- LaHgSbO in P4/nmm, #129: DFT-HSE06 formation energy from the elements -1.7 eV per atom
- Rb2AuBr in R-3m, #166: DFT-PBEsol (remark: doubtful) harmonic mean of the directional hole effective masses 3.260 m_e